formula; case; theory; remark; κ_lat(200 K) [W/mK]; κ_lat(400 K) [W/mK]; κ_lat(600 K) [W/mK]
α-GaN; Li_Ga, charge -2, no free-carrier scattering, 1e20 defects/cm³, averaged over directions; HSE06 (partly with r2SCAN force constants) + T-matrix and Boltzmann transport; "the same calculation in r2SCAN missed its lab check on dopants that give free carriers; the defect's scattering is probably a little low"; 204; 103; 71.3